Calculated properties

compound & symmetry & case & functional & remark & result \\
\hline
reactant complex of the gas-phase reaction Mo(MeCp)(CO)(NO) + Si(NH2)(OSiH3)3 → MoH(NHSi(OSiH3)3)(MeCp)(CO)(NO) & - & singlet; second reactant: a molecular model of an amino group on oxide; surface modeled: silicon oxynitride & PBE0-D3(BJ)//ωB97X-D3(BJ) & not checked against measurements & enthalpy at 298 K relative to the separated reactants -174.1 kJ/mol \\
gas-phase protolysis TiCpCl3 + HI → TiCpCl2I + HCl & - & - & transition-state theory with Eckart tunneling on r2SCAN-D4//ωB97X-D3(BJ) & the same calculation in ωB97M-V missed its lab check on rates & log10 of the rate constant in cm³ molecule⁻¹ s⁻¹ (100 °C, high-pressure limit) -22.4; log10 of the rate constant in cm³ molecule⁻¹ s⁻¹ (200 °C, high-pressure limit) -20.7; log10 of the rate constant in cm³ molecule⁻¹ s⁻¹ (300 °C, high-pressure limit) -19.5; log10 of the rate constant in cm³ molecule⁻¹ s⁻¹ (400 °C, high-pressure limit) -18.7 \\
amorphous In-Zn oxide (In:Zn = 1:5) & - & Zn atom (neighbours O at 1.94, 1.96, 1.96 and 2.11 Å; nearest metal Zn at 2.72 Å; 2.5 Å from the defect) at an O vacancy (charge +2; the missing O was bonded to 4 Zn; nearest metals Zn at 2.1 Å, Zn at 2.4 Å, Zn at 2.5 Å, Zn at 3.1 Å and Zn at 3.2 Å) & DFT (r2SCAN) & not checked against measurements; a learned potential made the glass; includes a lasting rearrangement of the glass; without the cell's charged background, about 0.2 eV higher per unit of positive charge; with the core hole its sign may differ & initial-state Zn 1s binding-energy shift (relative to its element's mean in the defect-free film) 0.38 eV; initial-state Zn 1s binding-energy shift (relative to the same atom without the defect) 0.55 eV \\
ZnTe (zinc telluride) & - & C-for-Te substitution, charge -2, no free-carrier scattering, 1e20 defects/cm³ & HSE06 (partly with r2SCAN force constants) + T-matrix and Boltzmann transport & the same calculation in r2SCAN missed its lab check on dopants that give free carriers; the defect's scattering is probably a little low & reduction of the lattice thermal conductivity at 300 K 35 %; added thermal resistivity at 300 K 30 m K/kW \\
gaseous SiH2(OH2) & - & name: aquadihydridosilicon & binary-encounter-Bethe (BEB) theory on G0W0 levels//ωB97X-D3(BJ) & not checked against measurements & electron-impact ionization rate coefficient (Maxwellian electrons, kT = 2 eV) 7.2e-16 m³/s; electron-impact ionization rate coefficient (Maxwellian electrons, kT = 3 eV) 4e-15 m³/s; electron-impact ionization rate coefficient (Maxwellian electrons, kT = 5 eV) 1.8e-14 m³/s; electron-impact ionization rate coefficient (Maxwellian electrons, kT = 10 eV) 7.1e-14 m³/s \\
rutile (TiO$_{2}$) & - & Mn-for-Ti substitution, net spin 3 μB at charge 0 and 4 μB at charge -1 & DFT (r2SCAN) & depends on the cell's size; the host also self-traps holes; such energies were too low in their lab check & vertical emission energy if radiative (hole capture at charge -1) 0.57 eV; vertical photoionization energy (hole release from charge 0) 2.10 eV \\
HCOOH(a) → HCOO(a) + H(a) on the Ru(0001) surface with a preadsorbed oxygen density of 5.9 atoms/nm² & - & 1.02 nm² cell & harmonic transition-state theory on optB88-vdW//rev-vdW-DF2 & the same calculation in rev-vdW-DF2 missed its lab check on clean surfaces' barriers; any barrier to entering the layer is left out & log10 of the reaction probability per collision from the gas (300 °C, if the layer doesn't block it) 0.0 \\
monoclinic HfO2 & P21/c & Ti on Hf's site next to a vacancy of O, on the O site with 3 Hf neighbours at a mean 2.08 Å, net spin 2 μB at charge 0 and 1 μB at charge -1, in a metastable form at charge -1 & hybrid DFT (HSE06) & the host also self-traps holes; such energies were too low in their lab check & vertical emission energy if radiative (hole capture at charge -1) 3.48 eV; vertical photoionization energy (hole release from charge 0) 5.44 eV \\
low-density amorphous InGaZnO$_{4}$ (5.53 g/cm³) & - & Zn atom (neighbours O at 1.91, 1.96, 1.98 and 2.18 Å; nearest metal Ga at 2.78 Å; 3.26 Å from the defect) at an O vacancy (charge +2; the missing O was bonded to 1 In, 1 Ga and 2 Zn; nearest metals Zn at 1.5 Å, Ga at 2.3 Å, In at 2.4 Å, Ga at 3.2 Å and Zn at 3.3 Å) & DFT (r2SCAN) & such values missed their lab check; a learned potential made the glass & quadrupole coupling C_Q of ⁶⁷Zn 25.7 MHz; field-gradient asymmetry η 0.23 \\
a 6-atom Co cluster on bare RuAl(110) & - & lowest heaped or upright form & DFT (PBEsol) & - & shortest Co-Co distance within the cluster 2.23 Å; shortest distance to a surface Al atom 2.34 Å; net Bader charge on the cluster -0.87 e; net Hirshfeld spin moment on the cluster 10.7 μB; adhesion energy against the free cluster frozen in this shape (positive if bound) 12.88 eV \\
diffusion of the pair of substitutional Mo and a vacancy on Ni sites along the Σ5 (310)[001] symmetric tilt grain boundary in CsCl-type NiAl & - & - & DFT (r2SCAN) & not checked against measurements; a path might leave an antisite behind; may depend on the cell's width; a lower path may exist & migration barrier (along [1-30]) 4.22 eV; migration barrier in the easiest direction minus the bulk's -0.42 eV; migration barrier in the easiest direction minus the bulk's, plus the segregation energy -1.56 eV \\
reaction Co(CH$_{2}$CHCH$_{2}$)(CO)$_{3}$* → Co(CO)$_{3}$* + CH$_{2}$CHCH$_{2}$* on Si-terminated CoSi$_{2}$(111) precovered with 5.4 CH$_{3}$ per nm² & - & 1.49 nm² cell & harmonic transition-state theory on optB88-vdW//rev-vdW-DF2 & the same calculation in rev-vdW-DF2 missed its lab check on clean surfaces' barriers; the barrier may be far too high, as the path may not begin at the reactant's lowest pose; the surface itself rearranges; a lower path may have been missed; may be too fast, as any rise to the separated fragments isn't counted & log10 of the reaction probability per collision from the gas (300 °C, if the layer doesn't block it) -5.2 \\
GeS$_{2}$ (amorphous) & - & reaction Ge-S + HBr → Ge-Br + H-S of one molecule with one Ge-S bond, at one 2.21 Å bond picked as typical, with the attacked Ge bonded to 4 S, and the leaving S to 2 Ge at an angle of 98° to the bond, at the transition state & r2SCAN+rVV10 & a learned potential made the glass; leaves out any barrier to the bond's final parting & Bader charge of the attacked Ge 1.33 e; Bader charge of the leaving S -0.48 e; Bader charge of the molecule's Br -0.54 e; Bader charge of the transferred H 0.22 e \\
cubic Y$_{2}$O$_{3}$ & - & Hf-for-Y substitution, on the Y site with 6 O neighbours at a mean 2.28 Å, net spin 0 μB at charge +1 and 1 μB at charge 0, in a metastable form at charge +1 & DD-r2SCAN & the host also self-traps holes; such values missed their lab check & emission width at 0 K (hole capture at charge 0) 0.57 eV \\
the gas-phase protolysis MoCl2I3 + HI → MoClI4 + HCl & - & - & PW6B95-D3(BJ)//ωB97X-D3(BJ) & the same calculation in ωB97M-V missed its lab check on transition metals' reaction enthalpies & reaction enthalpy at 298 K -13.3 kJ/mol \\
zinc blende BN & - & complex formed by a S-for-N substitution and a C-for-B substitution, charge +1, C3v symmetry, atom: the defect's C, with 3 N and 1 S as neighbours & RPBE at r2SCAN's lattice & - & single-atom (Einstein) wavenumber (stiffest axis, with all other atoms held) 979 cm-1 \\
non-crystalline Ga-Zn oxide of metal composition Ga:Zn = 1:5 & - & O atom (bonded to 4 Zn; 3.22 Å from the defect) at an O vacancy holding one H (charge +1; as H on metal; the missing O was bonded to 1 Ga and 3 Zn; nearest metals Ga at 1.8 Å, Zn at 2.0 Å, Zn at 2.5 Å, Zn at 2.7 Å and Ga at 3.2 Å) & DFT (r2SCAN) & not checked against measurements; a learned potential made the glass; without the cell's charged background, about 0.2 eV higher per unit of positive charge; with the core hole its sign may differ & initial-state O 1s binding-energy shift (relative to its element's mean in the defect-free film) 0.00 eV; initial-state O 1s binding-energy shift (relative to the same atom without the defect) 0.07 eV \\
Si$_{3}$N$_{4}$ (amorphous, surface NH$_{2}$: 4.3 nm⁻², surface NH: 4.3 nm⁻²) & - & band of the antisymmetric N-H stretch of weakly hydrogen-bonded NH2 bonded to Si (one mode per cell) at the reacting site after the step N-H* + Hf(NMe2)4 → N-Hf(NMe2)3* + HNMe2, 1.2 nm² cell & r2SCAN+rVV10 & one small patch, and a learned potential made the glass; the product may have lower forms & mean length of the stretching bonds 1.014 Å; Cartesian force constant between the bond's two atoms (along the bond) 40.8 eV/Å²; hydrogen-bond length from H to N 2.35 Å \\
Hf$_{0.25}$Zr$_{0.75}$O$_{2}$:Y (Pca2₁, 12.5% cation-site substitution, 3.12% of O sites vacant for charge balance) & - & stress-free, one quasi-random Zr21Hf7Y4O62 cell & HSE06 on r2SCAN+rVV10 geometries & not checked against measurements; a more distorted form of the stress-free polar phase is lower & calculated band gap (counting any defect levels) 5.18 eV \\
zinc-blende GeSi & F-43m & Rh on Si's site, ordered model, neutral, 1 unpaired electron & HSE06 (partly with r2SCAN force constants) + T-matrix and Boltzmann transport & the same calculation in r2SCAN missed its lab check; leaves out scattering by the defect's spin or reorientation; rough, as its electronic state depends on the k-points; the real, disordered material conducts heat much less well & threshold defect concentration (lowering the lattice thermal conductivity at 300 K by 10%) 5e+17 cm⁻³; threshold defect concentration (lowering the lattice thermal conductivity at 300 K by 50%) 1.2e+19 cm⁻³ \\
adsorbate-free Rh (111) facet & - & F atom (bonded to C; one of 6 alike) of intact adsorbed hexafluoroacetylacetone (enol), coverage 1.01 per nm² & PBEsol ΔSCF on r2SCAN+rVV10 geometries & not checked against measurements & core-level F 1s binding-energy shift (relative to F bonded to C in gaseous Hhfac, a mean over 6 such atoms, after adding the adsorbate-free surface's work function) -2.29 eV \\
Y-doped InP (F-43m, 3.1×10²⁰ cm⁻³, 1.56% of In sites substituted) & - & periodic array of neutral dopants, at the undoped r2SCAN+rVV10 lattice, no spin-orbit coupling & DFT (r2SCAN) & not checked against measurements & dopant scattering potential for electrons (rms matrix element times cell volume, between states 0.93 Å⁻¹ apart and 0.88 eV from the band edge) 82 eV Å³ \\
vacant Si site near the boundary between Si$_{3}$N$_{4}$ and a Si(001) substrate & - & 1.2 Å into the Si from interface 1 & TASK & one site in one model; shallow levels aren't counted; includes a wider rearrangement of the stack; the carrier is trapped on other atoms nearby; its rebonding leaves an atom further out short of a bond & stable charge with the Fermi level at the VBM of Si 0.00 e; stable charge with the Fermi level at the CBM of Si -2 e \\
one fluorine atom introduced into the amorphous Al$_{60}$Ti$_{40}$ structure & - & in one cell, at the highest saddle of the easiest endless path, with nearby atoms Al 1.91, Al 1.99, Ti 2.09 Å away & DFT (r2SCAN) & a learned potential made the glass & Bader charge of F -1.03 e; rough partial volume of F 9.7 Å³; change in the cell's magnetic moment on adding F 1.01 μB; largest displacement of a host atom (one of Al) 0.32 Å \\
gaseous Pd(OH)(hfac) & - & name: (hexafluoroacetylacetonato)(hydroxo)palladium & ωB97M-V//ωB97X-D3(BJ) & - & change in the cation's energy on relaxing from the neutral's geometry -0.19 eV; change in the anion's energy on relaxing from the neutral's geometry -0.60 eV \\
threefold-coordinated Ge atom with one dangling bond and three Ge neighbours, near the interface between GeO$_{2}$ and Ge(001) & - & 0.9 Å into the Ge from interface 1, total charge 0, reaction: Ge-H → bare Ge + H in a nearby bond & r2SCAN + transition-state theory with a kT/h prefactor & one path at one site in one model; not checked against measurements & log10 of the zero-point-corrected forward rate per second (at 125 °C) -10.8; log10 of the zero-point-corrected forward rate per second (at 400 °C) -0.9; log10 of the zero-point-corrected reverse rate per second (at 125 °C) 4.0; log10 of the zero-point-corrected reverse rate per second (at 400 °C) 7.8 \\
bare C54-TiSi2(001) & - & N atom (in C6H18N3Ti; bonded to 2 C and Ti, and to Ti of the surface; one of 2 alike) of reacted TiCp(NMe2)3 (split into C6H18N3Ti (on Si and Ti) and C5H5 (on Ti)), coverage 0.64 per nm² & r2SCAN+rVV10 & the thin slab distorts; the surface is metastable, as it has a lower form; other products may be lower & shortest bond length N-C 1.47 Å; longest bond length N-C 1.48 Å; bond length N-Ti 2.19 Å; bond length N-Ti (to the surface) 2.19 Å; height above the adsorbate-free surface's top heavy atom 2.3 Å \\
encounter complex in the gas-phase protolytic reaction of Ta(CH$_{3}$O)$_{2}$(NH$_{2}$)$_{3}$ with NH$_{3}$ yielding Ta(CH$_{3}$O)(NH$_{2}$)$_{4}$ and CH$_{3}$OH & - & singlet & ωB97M-V//ωB97X-D3(BJ) & not checked against measurements & enthalpy at 298 K relative to the separated reactants -24.5 kJ/mol \\
quartz (SiO$_{2}$) & P3$_{2}$21 & interstitial B atom, net spin 1 μB at charge +2 and 0 μB at charge +1, in a metastable form at charge +2 & HISS & one charge is never the lowest (negative U); this method missed its lab check & transition level above valence band (+2/+1) 1.83 eV; transition level below conduction band (+2/+1) 7.14 eV \\
shorted parallel-plate capacitor made of (0001)-oriented WZ Al$_{0.67}$Sc$_{0.33}$N and (111)-oriented, titanium-terminated TiN electrodes & - & 8 cation planes thick, ordered alloy with zigzag chains of the rarer cation, rock-salt TiN strained to fit the film, abrupt single-domain model, with Al in place of all the outermost cations at its top interface, polarized away from the top interface & LDA on r2SCAN+rVV10 geometries & not checked against measurements; the electrode is strained by up to 5.6% & shift of the top interface's electron barrier from the stoichiometric interface's -0.08 eV \\
O₂Si≡Si• centre near the SiO$_{2}$/Si(001) interface, model 2 & - & 0.9 Å into the amorphous SiO2 from interface 1, total charge 0, reaction: Si-Cl + H2O → Si-OH + HCl & RPBE & one path at one site in one model; not checked against measurements & energy of the initial state relative to the neutral passivated site alone and H2O in the gas 0.28 eV; energy of the transition state relative to the neutral passivated site alone and H2O in the gas 1.84 eV; energy of the final state relative to the neutral passivated site alone and H2O in the gas 0.14 eV \\
non-crystalline Ga-Zn oxide of metal composition Ga:Zn = 1:2 & - & O atom (bonded to 1 Ga and 2 Zn; 3.65 Å from the defect) at an O vacancy holding one H (charge +1; as H on metal; the missing O was bonded to 1 Ga and 2 Zn; nearest metals Ga at 1.8 Å, Zn at 1.9 Å, Zn at 2.6 Å, Zn at 3.4 Å and Ga at 3.4 Å) & HSE06 on r2SCAN geometries & such values missed their lab check; a learned potential made the glass & quadrupole coupling C_Q of ¹⁷O 5.26 MHz \\